Simulation summary

## underdense amorphous InGaZnO$_4$ of density 4.75 g/cm³, In atom (neighbours O at 2.06, 2.16 and 2.18 Å; H at 1.97 Å; nearest metal Zn at 2.80 Å; 1.59 Å from the defect) with the most spin in its sphere at an O vacancy holding one H (charge 0; as H on metal; the missing O was bonded to 2 In and 1 Zn; nearest metals In at 1.6 Å, Zn at 2.4 Å, In at 2.4 Å, Ga at 3.0 Å and In at 3.7 Å)
HSE06 on r²SCAN geometries results
remark: not checked against measurements; a learned potential made the glass; it may ionize in a larger cell; this method's Ga and In couplings were 30 to 70% too small in two measured radicals; the isotropic part lacks core polarization; this form is never the stable one in HSE06
a$_{iso}$(¹¹⁵In): 2997 MHz
smallest-magnitude eigenvalue of the In-115 hyperfine matrix: 2912 MHz
intermediate-magnitude principal value of the ¹¹⁵In hyperfine tensor: 2919 MHz
¹¹⁵In hyperfine coupling tensor principal component (largest in magnitude): 3161 MHz